Simulation summary

gas-phase reaction Hf(SiMe3)4 → Hf(SiMe3)3 + SiMe3 | a collision-limit estimate on ωB97M-V//PBE0-D3(BJ) (remark: not checked against measurements) | log10 of an upper bound on the high-pressure rate constant in s⁻¹ (200 °C): -9.0 | log10 of an upper bound on the high-pressure rate constant in s⁻¹ (300 °C): -3.9 | log10 of an upper bound on the high-pressure rate constant in s⁻¹ (400 °C): -0.3
gas-phase reaction LaCp2(SH) → LaCp2 + SH | a collision-limit estimate on ωB97M-V//PBE0-D3(BJ) (remark: not checked against measurements) | log10 of an upper bound on the high-pressure rate constant in s⁻¹ (200 °C): -28.3 | log10 of an upper bound on the high-pressure rate constant in s⁻¹ (300 °C): -20.5 | log10 of an upper bound on the high-pressure rate constant in s⁻¹ (400 °C): -15.0
the gas-phase reaction MoCpEt(CO)3 → MoCpEt(CO)2 + CO | a collision-limit estimate on ωB97M(2)//PBE0-D3(BJ) (remark: not checked against measurements) | log10 of an upper bound on the high-pressure rate constant in s⁻¹ (200 °C): 7.7 | log10 of an upper bound on the high-pressure rate constant in s⁻¹ (300 °C): 9.5 | log10 of an upper bound on the high-pressure rate constant in s⁻¹ (400 °C): 10.7
gas-phase reaction BCl2(NEtMe) → BCl(NEtMe) + Cl | a collision-limit estimate on ωB97M(2)//PBE0-D3(BJ) (remark: not checked against measurements) | log10 of an upper bound on the high-pressure rate constant in s⁻¹ (200 °C): -38.3 | log10 of an upper bound on the high-pressure rate constant in s⁻¹ (300 °C): -28.6 | log10 of an upper bound on the high-pressure rate constant in s⁻¹ (400 °C): -21.8
gas-phase reaction [MoOF4]2 → 2 MoOF4 | a collision-limit estimate on CCSD(T)//PBE0-D3(BJ) (remark: not checked against measurements) | log10 of an upper bound on the high-pressure rate constant in s⁻¹ (200 °C): 10.7 | log10 of an upper bound on the high-pressure rate constant in s⁻¹ (300 °C): 12.0 | log10 of an upper bound on the high-pressure rate constant in s⁻¹ (400 °C): 12.9
gas-phase reaction AlMe2Cl(AsH3) → AlMe2Cl + AsH3 | a collision-limit estimate on ωB97M-V//PBE0-D3(BJ) (remark: not checked against measurements; at the collision or kT/h limit) | log10 of an upper bound on the high-pressure rate constant in s⁻¹ (200 °C): 13.0
the gas-phase reaction Hf(NMe2)4(NH3) → Hf(NMe2)4 + NH3 | a collision-limit estimate on ωB97M(2)//PBE0-D3(BJ) (remark: not checked against measurements) | log10 of an upper bound on the high-pressure rate constant in s⁻¹ (200 °C): 12.9
the gas-phase reaction LaCp3(PH3) → LaCp3 + PH3 | a collision-limit estimate on CCSD(T)//PBE0-D3(BJ) (remark: not checked against measurements) | log10 of an upper bound on the high-pressure rate constant in s⁻¹ (200 °C): 11.7 | log10 of an upper bound on the high-pressure rate constant in s⁻¹ (300 °C): 12.7